Calculated properties

Q: What does DFT-r2SCAN give for CsTlTcF6 (No. 102)?
A: The mh (∥ ab) is 44 m_0 and the hole effective mass along [001] is 23 m_0.

Q: What does DFT-r2SCAN give for TlZrS2F (No. 11)?
A: The hole effective mass along [001] is 0.29 m_0, the hole effective mass along the b axis is 1.0 m_0 and the effective hole mass mh along the reciprocal axis a* is 9.5 m_0.

Q: What does DFT-r2SCAN give for BaCuSi2As3 (Pnma)?
A: The hole effective mass along [001] is 0.52 m_0, the hole effective mass along the a axis is 1.0 m_0 and the hole effective mass along the b axis is 1.4 m_0.

Task: estimate the DFT-r2SCAN result for ordered Ba0.2Sr0.8TiO3 (No. 123).
Answer: mh (∥ ab) 1.9 m_0 and hole effective mass along [001] 2.6 m_0

Task: estimate the DFT-r2SCAN result for Rb3Sr2PuO6 (C2/m).
Answer: hole effective mass along the b axis 7.3 m_0, hole effective mass at 15° from the normal to the bc plane 12 m_0 and hole effective mass mh* at 15° from [001] 35 m_0

Q: What does DFT-r2SCAN give for LiCa2Zn2P3 (No. 194)?
A: The mh (∥ ab) is 0.41 m_0 and the hole effective mass along [001] is 0.65 m_0.

Task: estimate the DFT-r2SCAN result for TlThF5 (No. 14).
Answer: hole effective mass mh* at 2° from [001] 5.0 m_0, hole effective mass along the b axis 5.6 m_0 and hole effective mass at 2° from the normal to the bc plane 12 m_0

Q: What does r2SCAN+U give for 12R-Ba4CeMn3O12?
A: The mh (∥ ab) is 2.2 m_0 and the hole effective mass along [001] is 4.0 m_0.

Q: What does r2SCAN+U+rVV10 give for (NH4)2MnF6 (No. 186)?
A: The mh (∥ ab) is 27 m_0 and the hole effective mass along [001] is 44 m_0.

Q: What does r2SCAN+U give for AgCrF4 (No. 53)?
A: The hole effective mass along [001] is 5.7 m_0, the hole effective mass along the b axis is 7.9 m_0 and the hole effective mass along the a axis is 14 m_0.

Task: estimate the r2SCAN+U result for Na2LiMnCl6 (No. 1).
Answer: mh* at 12° from [01−1] 1.5 m_0, mh* at 12° from [1−1−1] 5.8 m_0 and mh* (14° from a) 9.0 m_0

Task: estimate the DFT-r2SCAN result for K2CuFe(CN)6 (No. 12).
Answer: hole effective mass at 9° from the normal to the bc plane 2.7 m_0, hole effective mass along the b axis 6.3 m_0 and hole effective mass mh* at 9° from [001] 6.4 m_0